DFT results

revTPSS gives the (010) face of silver antimony telluride (C2/m) (8.6 Å film) an ionization energy of 4.19 eV. BEEF-vdW gives CaNi2RuO6 (R3) (remark: doubtful) a density of states within about 0.4 eV of the Fermi energy of 0.515 states/eV per atom, a spin polarization P close to the Fermi level of 33.60 % and a highest spin moment of any atom of 1.564 Bohr magnetons. HSE06 gives the (001) face of lithium superoxide (Pa-3) (9.6 Å film) an ionization energy of 6.09 eV. LDA predicts that Ba8Ca (I4/mmm) has a density of states within about 0.2 eV of the Fermi energy of 1.641 states/eV per atom. r²SCAN+rVV10 predicts that the (111) face of cadmium oxide (Pm-3n) (7.2 Å film) (remark: doubtful: it includes the strain energy of another functional's geometry) has an E_surf of 0.75 J m-2. Experimentally, CdO (Fm-3m) has a mean surface energy of 0.5 J/m² (rough surface enthalpy from heat of dissolution of powder, heat of solution calorimetry). r2SCAN gives the (11-20) face of B2PSb (R3m) (3.5 Å film) an E_surf of 0.84 J m-2. HSE06 gives the (110) face of Sc3PdNi2 (P4/mmm) (4.5 Å film) (remark: doubtful: it includes the strain energy of another functional's geometry) an E_surf of 1.24 J m-2. vdW-DF3-opt2 predicts that the (001) face of PtNiZn3 (C2/c) (8.6 Å film) (remark: doubtful: it includes the strain energy of another functional's geometry) has an E_surf of 1.41 J m-2. MS-B86bl gives the (001) surface of Au3Ag2In2 (P-1) (13.2 Å film) (remark: doubtful: it includes the strain energy of another functional's geometry) an E_surf of 0.71 J m-2. PBEsol predicts that HfZr3Cr2Mn6 (R3m) has a density of 8.749 g/cm^3, a mean nearest-neighbour distance of 2.548 angstrom, a cell length a of 5.000 angstrom, a c-axis lattice parameter of 23.29 angstrom, an average distance d_avg from Zr to the 16 nearest atoms of 2.917 angstrom and an average distance d_avg from Hf to the 16 nearest atoms of 2.913 angstrom. PBEsol gives a neutral F vacancy defect (Vac_F) (site 3 of 3) in FrY2F7 (Cmmm) (30-atom cell) a mean radial displacement of the defect's first coordination shell (positive outward) of -0.020 angstrom and a maximum host-atom displacement of 0.113 angstrom. LDA gives the (110) face of Li2BrI (I-42d) (4.3 Å film) (remark: doubtful: it includes the strain energy of another functional's geometry) an E_surf of 0.20 J m-2. EV93 gives the (110) face of Bi2Ge2O7 (C2/m) (17.0 Å film) an ionization energy of 5.68 eV. HSE06 predicts that a Hg substitutional on Al (Hg_Al) in TiAuAl (F-43m) (1 in 8) has a calculated ε(lowest unoccupied) − ε(highest occupied) of 0.000 eV. HSE06 gives a neutral Nb vacancy defect (Vac_Nb) (next to 5 Ge and 5 Pt) in NbPtGe (P2_1/m) (36-atom cell) a density of states within about 0.4 eV of the Fermi energy of 0.369 states/eV per atom. PBEsol predicts that Na12Np4O15N (Cmm2) has a cell length a of 9.673 angstrom, a b-axis lattice constant of 13.19 angstrom and a c-axis lattice parameter of 6.587 angstrom. HSE06 gives BaCuSn (C2/m) (remark: doubtful: it includes the strain energy of another functional's geometry) a formation enthalpy of -0.44 eV/atom. HSE06 predicts that a neutral Mo-on-Al antisite in WMo5Al2 (P-4m2) (32-atom cell) has a density of states within about 0.4 eV of the Fermi energy of 0.415 states/eV per atom. PBEsol predicts that HfCrAl4 (Pmma) has a bulk modulus of 111 GPa. BLYP predicts that TiMo7N8 (P-6m2) has a density of states within about 0.4 eV of the Fermi energy of 0.425 states/eV per atom. LDA predicts that a W substitutional on Mo (W_Mo) (site 1 of 2) in TaMo3Se6Te2 (P-6m2) (1 in 12) (remark: doubtful: the cells may differ in a second way, such as a distortion that only some of them made, so their differences needn't come from the stated change) has a density of states within about 0.4 eV of the Fermi energy of 0.232 states/eV per atom. PBEsol predicts that a neutral Ta vacancy defect (Vac_Ta) (site 2 of 2) in Ta2Nb4C3 (Cm) (27-atom cell, from the pure elements) has a defect formation energy of 5.19 eV. PBEsol predicts that the (11-20) face of MgScAu2 (P6_3/mmc) (11.3 Å film) has a work function Φ of 4.01 eV. r2SCAN gives a neutral N vacancy defect (Vac_N) (site 4 of 4) in In3N2As (Cm) (36-atom cell) a mean radial displacement of the defect's first coordination shell (positive outward) of -0.047 angstrom and a maximum host-atom displacement of 0.184 angstrom. r2SCAN predicts that a neutral Ir-on-Sc antisite (Ir_Sc) (14-fold site) in Sc3Ir2Zn (P4/mmm) (24-atom cell, from the pure elements) has a defect formation energy of 1.73 eV. TPSS gives an In substitutional on Al (In_Al) (next to 3 Al and 5 Au) in Sr2Au5Al5 (Pmmm) (1 in 10) a density of states within about 0.4 eV of the Fermi energy of 0.376 states/eV per atom. GAM gives the (11-20) face of LaIrZn (P-6m2) (10.8 Å film) an E_surf of 0.89 J m-2. HSE06+D3(BJ) predicts that Ca2Bi2Se5 (P-3m1) has a calculated largest gap near E_F of 1.478 eV and a calculated ε(lowest unoccupied) − ε(highest occupied) of 1.478 eV. HISS gives the (11-20) face of SrZn2F6 (P-31m) (10.6 Å film) a conduction band minimum below the vacuum level of 2.46 eV. HSE06 predicts that the (110) face of YScAgCu (P4mm) (9.5 Å film) has a calculated VBM–CBM gap of 0.00 eV. HSE12s predicts that KFeMo2O8 (P-3m1) has a calculated largest gap near E_F of 4.208 eV, a calculated ε(lowest unoccupied) − ε(highest occupied) of 4.208 eV and a highest spin moment of any atom of 4.321 Bohr magnetons. HSE06 gives the (11-20) face of CsLiZrF6 (P312) (5.5 Å film) a mean nearest-neighbour distance of 2.012 angstrom, a slab thickness between the outermost nuclei of 6.759 angstrom and a minimum nearest-neighbour distance of 1.846 angstrom.